Simulation summary

- tetragonal PbTiO3 (space group P4mm), Cu on Pb's site: DD-RSH-CAM (remark: this method missed its lab check on levels) emission width at 300 K (hole capture at charge -1) 0.80 eV